Calculated properties

polar orthorhombic (Pca21) HfO2 with Mg on 3.12% of the cation sites and Nb on 6.25% of the cation sites, stress-free, one quasi-random Hf29Nb2MgO64 cell, lowest unconstrained path found for polarization reversal in 32 formula units / r2SCAN+rVV10 (remark: not checked against measurements) / polarization switching barrier 55.0 meV per formula unit
reconstruction of the clean β-phase Si3N4 (0001) face, after HF adsorption (0.7 molecules nm⁻²), reaction HF(g) → HF(surface, split or whole), A = 1.50 nm² per surface cell / HSE06//r2SCAN+rVV10 (remark: not checked against measurements; its edge-sharing tetrahedra may be unusually reactive) / mean differential reaction energy over the range from zero to this coverage -4.13 eV
S/1T-PtS2 monolayer (single adatom) / DFT (PBEsol) (remark: the same calculation in r2SCAN+rVV10 missed its lab check on barriers) / lowest hopping diffusion barrier 1.228 eV
tetragonal SrTiO3 (I4/mcm), Re on Ti's site, charge +2, spin 1/2, about C1 symmetry, nucleus: O with 1 Re at 1.91 Å, 1 Ti at 2.09 Å and 2 Sr at 2.73 Å, 1.91 Å from the atom with the most spin, mean of 2 alike / DD-PBE0 on HSE06 geometries (remark: some of the distortion may be the host's own) / isotropic part of the ¹⁷O hyperfine tensor -3.08 MHz / anisotropic part b of the ¹⁷O hyperfine interaction (A∥ = a_iso + 2b) -13.0 MHz / nuclear quadrupole coupling constant of ¹⁷O -2.72 MHz / site spin magnetisation (Voronoi-cell integration) 0.082 electrons
strontium-doped Hf0.5Zr0.5O2 in the polar Pca2_1 phase, Sr on 3.12% of cation sites with compensating V_O on 1.56% of O sites, (001) film, equibiaxial strain -2%, one SQS realization (Zr16Hf15SrO63), lowest unconstrained path found for polarization switching in 32 f.u. / r2SCAN+rVV10 / transition-state volume per cation 32.94 Å³ / computed band gap E_g (at the transition state) 4.22 eV
ordered GeSe0.75S0.25 (P-1), Co at an interstitial site, ordered alloy, chemical potentials referenced to the elemental phases / rev-vdW-DF2 with HSE06 band edges (remark: a lower state may be missing; not checked against measurements) / E_form (E_F at midgap) 0.78 eV / lowest-formation-energy charge state at midgap -1 e
C diffusion along the coincidence interface of Rh(111) with N-terminated wurtzite AlN(000-1), 4:3 supercell match, relative rotation 30°, with the strain (-0.1% and -0.1%) applied to AlN / DFT (r2SCAN) (remark: this method missed its lab check; an idealized interface) / E_m(C_i) along [-101] 1.30 eV / E_m(C_i) along [1-21] 1.30 eV
reaction Ru(Me-amd)(CO)* → Ru(CO)* + Me-amd* on Ru(10-15) precovered with 11.8 O per nm², 1.35 nm² cell, Me-amd: N,N'-dimethylacetamidinate / rev-vdW-DF2 (remark: this method missed its lab check on clean surfaces' barriers; the saddle has no imaginary mode on a rigid slab; the search may have missed a lower arrangement of the layer; DFT didn't follow the whole path) / transition-state energy relative to the adsorbed reactant 1.36 eV
clean AlN(10-10) surface, Ta atom (bonded to 5 Cl, and to 2 N of the surface) of intact adsorbed TaCl5, surface concentration Γ = 1.08 nm⁻² / r2SCAN on r2SCAN+rVV10 geometries (remark: partly dissociated, with a bond stretched by over 18%; at best metastable, as a reacted form is lower) / ground-state Bader charge of Ta 2.49 e
gaseous AuCl(PMe3), name: chloro(trimethylphosphine)gold / binary-encounter-Bethe (BEB) theory on G0W0 levels//ωB97X-D3(BJ) (remark: not checked against measurements) / maximum total electron-impact ionization cross section 23.7 Å² / electron energy at the peak of the ionisation cross section 70 eV
Ni2Si (Pnma), Sb on Si's site / DFT (r2SCAN) / partial charge on antimony from Bader analysis 0.34 e / Sb magnetic moment 0 μ_B / relaxation volume 10.3 Å³ / d_min(Sb-Ni) 2.43 Å / d_min(Sb-Si) 3.15 Å
amorphous In-Ga oxide (In:Ga = 1:2), O atom (bonded to 1 In and 2 Ga; 3.26 Å from the defect) at interstitial H (charge -1; as a hydroxyl; nearest metals Ga at 2.5 Å, Ga at 2.6 Å, In at 2.9 Å, In at 3.1 Å and Ga at 3.3 Å) / LAK on r2SCAN geometries (remark: such values missed their lab check; a learned potential made the glass; it may ionize in a larger cell; metals trap two of the electrons, and in HSE06 such forms are almost never as stable as charge +1) / oxygen-17 quadrupolar coupling C_Q 3.97 MHz
(V_O + 2F) defect near the interface of amorphous Al2O3 with a WSe2 monolayer, 1.7 Å deep in a-Al2O3, measured from interface 1 / HSE06+D3(BJ) (remark: one site in one model; not checked against measurements) / binding energy (positive if bound) relative to 2 separate atoms of interstitial F 4.1 Å into the amorphous Al2O3 (Fermi level at mid-gap of monolayer WSe2) 4.27 eV / binding energy (positive if bound) relative to 2 separate atoms of interstitial F 4.1 Å into the amorphous Al2O3 (Fermi level at the CBM of monolayer WSe2) 2.52 eV
HfZrO4 (P21), Sr on Zr's site, an ordered alloy / DFT (r2SCAN) / Bader charge on Sr for defect charge state q = +2 1.62 e / Bader charge on Sr for defect charge state q = 0 1.59 e / Bader charge on Sr for defect charge state q = -2 1.58 e
amorphous In-Ga-Zn oxide (In:Ga:Zn = 2:1:3), O atom (neighbours Ga at 1.92 Å (which has 4 O), In at 2.19 Å (6 O), In at 2.21 Å (5 O), In at 2.43 Å (6 O); 2.69 Å from the defect) at an O vacancy (charge +2; the missing O was bonded to 3 In and 1 Zn; nearest metals In at 2.2 Å, Zn at 2.4 Å, In at 2.4 Å, In at 2.5 Å and Zn at 2.8 Å), 1 eV broadening, energy scale calibrated to ZnO's measured peak / LAK with a full core hole on r2SCAN geometries (remark: not checked against measurements; a learned potential made the glass) / peak absorption cross section at the oxygen K edge (1st peak out of 2) 1.34 Mb / X-ray absorption cross-section σ at the 2nd of 2 O K-edge peaks 0.70 Mb
H at the Σ5 (310)[001] symmetric tilt grain boundary in fcc Al, solute in interstitial positions, 0.99 per nm² of boundary area / DFT (r2SCAN) / minimum H–Al separation 1.79 Å / solute-induced expansion normal to the boundary (relative to the clean boundary) 0.02 Å
WC (tungsten carbide) (P-6m2), self-supporting film (orientation (0001), thickness 0.71 nm), 5 atomic layers, W-terminated on both sides, ordered N adlayer of 6.8 atoms/nm² on the top surface / DFT (r2SCAN) / relaxed interlayer distance between layers 1 and 2 from the top 1.438 Å / relaxed interlayer distance between layers 2 and 3 from the top 1.404 Å / relaxed interlayer distance between layers 3 and 4 from the top 1.452 Å
Mo((CH3)3CN)2Cl2* → Mo(CH3C(CH2)(CH3)N)((CH3)3CN)Cl2* + H* over Mo(110) at 14.3 preadsorbed Zn per nm², lateral cell area: 1.75 nm² / optB88-vdW//rev-vdW-DF2 (remark: the same calculation in rev-vdW-DF2 missed its lab check on clean surfaces' barriers) / transition-state energy referenced to the vapour-phase reactant 0.20 eV
hydroxylated hexagonal La2O3(0001), with 10.0 OH per nm², surface O atom (bonded to 5 La; 3.3 Å below the adsorbate-free surface's top heavy atom) beside the adsorbed product of the step O-AlCl2* + H2O → O-AlCl(OH)* + HCl (earlier: AlCl3 monomer binds at O-H and loses Cl as HCl), coverage 0.83 per nm² / r2SCAN ΔSCF on r2SCAN+rVV10 geometries (remark: its lab check passed, but had no case like this; one of several forms of this termination; the surface is metastable, as it has a lower form; the substrate's O line converged slowly; the product may have lower forms) / O 1s CLS in the initial-state approximation, relative to the substrate peak -0.30 eV
VSi2 (vanadium disilicide) (P6_222), free-standing [0001] nanowire (d = 0.95 nm), 36 atoms/cell, cell formula V12Si24, 300 K, I ∥ wire axis / RPBE on rescaled r2SCAN geometries (remark: not checked against measurements) / conductance in the ballistic limit 1.63 G₀ / G_ballistic/A 0.173 ×10¹⁵ S/m² / area-normalized ballistic conductance relative to bulk 0.418 / conductivity relative to bulk at the same constant relaxation time 0.163 / percentage of ballistic conductance carried by majority-spin electrons 56 %
Ni in place of one Ti atom 4.2 Å below the Si-terminated C49-TiSi2(021) surface, axes a < c < b / RPBE on rescaled rev-vdW-DF2 geometries (remark: the same calculation in rev-vdW-DF2 missed its lab check on pure metals; the real surface would probably be partly covered by its own adatoms) / Ni-for-Ti replacement energy (reference states: ferromagnetic solid for Ni, elemental solid for Ti) 2.41 eV / ΔE_seg (this site minus the equivalent site at 4.5 Å depth) 0.07 eV
ScAl (Pm-3m), vacancy–O defect pair (V_Al–O_i) / DFT (r2SCAN) / relaxation volume in a 216-site supercell -2.6 Å³ / separation between the defect atom and its nearest Al neighbour 1.84 Å / O–vacancy-centre distance 1.75 Å / QTAIM charge of the O defect atom -1.65 e
uncoated rutile-phase TiO2(110), ordered monolayer of the thiol C6H6S (R-SH → RS* + H*, R = phenyl, H* on a surface anion), areal density 3.49 nm⁻², 2-molecule supercell / r2SCAN+rVV10 on rev-vdW-DF2 geometries (remark: this kind of calculation missed its lab check; sensitive to the slab's thickness; such changes were mostly too negative; protons moved, so the layer isn't quite the equation's product) / ΔΦ (vacuum level shift, no band bending) -1.03 eV
Ge (germanium), Cr at an interstitial site, defect charge +1, spin moment 5 μ_B, concentration 1·10²⁰ cm⁻³, neglecting scattering by free electrons and holes / PBEsol (partly with r2SCAN force constants) + T-matrix and Boltzmann transport (remark: the same calculation in r2SCAN missed its lab check on dopants that give free carriers; leaves out scattering by the defect's spin or reorientation; the host's gap nearly or wholly closes in this functional; rough, as an atom is too loosely held to be harmonic; sensitive to a small gap between the defect's levels) / relative reduction in κ_ph (300 K) 46 % / defect-induced thermal resistivity at 300 K 17 m K/kW
MgO (magnesia), N–Li defect pair (N_O–Li_Mg), charge 0, spin 1, about C2v symmetry, nucleus: O with 6 Mg at 2.09 to 2.14 Å, 2.92 Å from the atom with the most spin, mean of 2 alike / r2SCAN on HSE06 geometries (remark: in a test radical the isotropic part was over 25% off the all-electron value) / isotropic part of the ¹⁷O hyperfine tensor -5.38 MHz / anisotropic part b of the ¹⁷O hyperfine interaction (A∥ = a_iso + 2b) -5.13 MHz
gaseous Ru(allyl)I(CO)3, name: (allyl)tricarbonyliodoruthenium / binary-encounter-Bethe (BEB) theory on G0W0 levels//ωB97X-D3(BJ) (remark: not checked against measurements) / maximum total electron-impact ionization cross section 28.2 Å² / electron energy at the peak of the ionisation cross section 74 eV
elementary step *NiCl → *Ni + *Cl on the Al-terminated (100) surface of NiAl / harmonic transition-state theory on rev-vdW-DF2 (remark: this method missed its lab check on barriers) / log10 of the forward rate constant in s⁻¹ at 200 °C 9.2 / log10 of the forward rate constant in s⁻¹ at 300 °C 9.8 / log10 of the forward rate constant in s⁻¹ at 400 °C 10.2 / log10 of the reverse rate constant in s⁻¹ at 300 °C, per site at unit coverages 9.5
clean Au(111) single-crystal surface, ordered monolayer of the phosphonic acid C4H11O3P (R-PO(OH)2 → RPO3* + H2, R = butyl), areal density 3.43 nm⁻², 1-molecule supercell / optB88-vdW on rev-vdW-DF2 geometries (remark: not checked against measurements; noisy by about 0.05 eV; without the herringbone reconstruction) / work function of the surface without the monolayer 5.47 eV
Mg_6 cluster on the clean m-HfO2(-111) surface, minimum-energy configuration found, non-reacted with the surface / r2SCAN+rVV10 (remark: this method missed its lab check; a larger cell may hold a lower, longer shape; rests on an intact structure that is metastable against reacting with the surface) / binding energy per atom relative to isolated adatoms (positive = bound) 0.31 eV / E_detach (one atom to an isolated adatom) 0.38 eV
amorphous Ga-Zn-O with Ga:Zn = 1:1, O atom (bonded to 1 Ga and 2 Zn; 3.10 Å from the defect) at an O vacancy (charge +2; the missing O was bonded to 1 Ga and 2 Zn; nearest metals Zn at 1.9 Å, Ga at 2.4 Å, Zn at 2.4 Å, Ga at 2.7 Å and Zn at 2.8 Å) / HSE06 on r2SCAN geometries (remark: such values missed their lab check; a learned potential made the glass; the sign means little, as η is near 1) / oxygen-17 quadrupolar coupling C_Q 3.39 MHz
substitutional Ru on Si sites at the Σ11 (113)[1-10] symmetric tilt grain boundary of fluorite-type NiSi2, 1 solute atom per 0.72 nm² / DFT (r2SCAN) (remark: not checked against measurements; the cut leaves faces that lie above the crystal's plain ones) / Rice-Wang embrittlement energy per solute atom, signed negative for embrittlers and positive for cohesion enhancers, solute at its lowest-energy site on either fracture surface 1.02 eV / solute-induced change in work of separation, with the solute at its most stable site on either fracture surface 0.23 J/m² / surface segregation energy from a substitutional site in bulk NiSi2, solute at its most stable site on either fracture surface (negative if bound) 0.21 eV
monoclinic zirconium oxide (P2_1/c), Pd on the Zr site, spin state with total moment 1 μB for defect charge -1 and 0 μB for defect charge -2, metastable form of the defect at charge -2 / DFT (r2SCAN) (remark: a lower electronic state was found) / mass-weighted atomic displacement between the relaxed -1 and -2 charge states 2.08 amu^½ Å / maximum displacement of any atom between the q = -1 and q = -2 geometries 0.26 Å